First-principles data

We ran vdW-DF2 on Si₃N (space group Cmmm) (under an applied pressure of 3 GPa) and found that its calculated energy gap is 0.00 eV.